Simulation summary

Formula & Symmetry & System & Theory & Remark & Cleavage energy [J m-2] \\
\hline
monoclinic Tl$_5$InS$_4$ & #12 & 2D form, thickness of 2 layers & r²SCAN+rVV10 & - & 0.43 \\
tetragonal Cu$_2$CrSe$_4$ & #121 & 2D form, thickness of 2 layers & r²SCAN+rVV10 & - & 0.39 \\
monoclinic ordered In$_2$SSe$_{1.5}$Te$_{0.5}$ & #6 & 2D form, 1 monolayer & r²SCAN+D3(BJ) & - & 0.28 \\
monoclinic TaMo$_2$S$_6$ & #8 & 2D form, thickness of 2 layers & r²SCAN+D3(BJ) & - & 0.51 \\
monoclinic MgMoF$_6$ & #12 & 2D form, thickness of 2 layers & CHGNet 0.3.0+D3(BJ) (machine-learned potential) & - & 0.23 \\
monoclinic MoReS$_3$Se & #10 & 2D form, thickness of 4 layers & rVV10 & - & 0.54 \\
hexagonal ZrSeTe & #186 & 2D form, thickness of 2 layers & rVV10 & - & 0.38 \\
orthorhombic ordered ZrS$_{1.5}$Se$_{0.5}$ & #31 & 2D form, thickness of 4 layers & rVV10 & - & 0.37 \\
rhombohedral NbS$_2$H & #160 & 2D form, 1 monolayer & DFT (LDA) & - & 0.30 \\
trigonal manganese disulfide & #164 & 2D form, 1 monolayer & r²SCAN+rVV10 & - & 0.31 \\
trigonal scandium(III) selenide & #164 & 2D form, thickness of 3 layers & r²SCAN+D3(BJ) & - & 0.30 \\
monoclinic RuTlOCl$_4$ & #12 & 2D form, 1 monolayer & r²SCAN+rVV10 & doubtful & 0.32 \\
α-ruthenium(III) iodide & #148 & 2D form, thickness of 5 layers & optB88-vdW & - & 0.32 \\
monoclinic Hf$_2$PtSe$_3$Te$_3$ & #8 & 2D form, 1 monolayer & r²SCAN+D3(BJ) & - & 0.35 \\
monoclinic ordered Hf$_{0.8}$Zr$_{0.2}$SSe & #8 & 2D form, 1 monolayer & HSE06+D3 & - & 0.24 \\
Bi2Sb4Se3Te6 & Cm & sheet, 1 layer & r²SCAN+D3(BJ) & - & 0.32 \\